NH2/NH-terminated amorphous Si3N4 (4.3 NH2/nm², 4.3 NH/nm²), reaction C2H3O2* + H* → AcOH at a full inhibitor layer of acetic acid (bound by AcOH + NH2* → C2H3O2* + NH3; 4.3 per nm²), slab cell with a surface area of 1.16 nm² | transition-state theory on rev-vdW-DF2//r2SCAN+rVV10 (remark: r2SCAN+rVV10 missed its lab check on layers' densities and losses; a higher saddle may lie on the way; its edge-sharing tetrahedra may be unusually reactive; one patch of a glass that a learned potential made; the loss may only thin the layer; the saddle may be that of another motion; the slab has a lower form) | log10(r_net / s⁻¹) per site at 150 °C, competing reactions neglected -26.7 | log10(r_net / s⁻¹) per site at 250 °C, competing reactions neglected -18.1 | log10(r_net / s⁻¹) per site at 350 °C, competing reactions neglected -12.3 | log10(r_net / s⁻¹) per site at 450 °C, competing reactions neglected -8.2
Lu-doped polar orthorhombic Hf0.5Zr0.5O2 (Pca2₁) with Lu on 6.25% of cation sites and charge-compensating vacancies on 1.56% of O sites, (111) layer biaxially strained by 0%, one Hf15Zr15Lu2O63 quasirandom cell, no configurational averaging | LDA (remark: not checked against measurements) | lattice parameter a 5.196 Å | b 5.008 Å | c-axis lattice parameter 5.044 Å
gas-phase abstraction Ta((CH3)3CN)(N(CH3)2)3 + H → Ta(CH3C(CH2)(CH3)N)(N(CH3)2)3 + H2 | ωB97M-V//ωB97X-D3(BJ) (remark: this method missed its lab check on activation energies) | activation enthalpy ΔH‡ at 298 K for the doublet pathway from isolated reactants 41.2 kJ/mol
gas-phase dissociative ionization e⁻ + W(CO)4(SMe2) → W(CO)3(SMe2) + CO⁺ + 2 e⁻ | ωB97M-V//ωB97X-D3(BJ) (remark: not checked against measurements) | 0 K thermochemical limit for the reaction 16.10 eV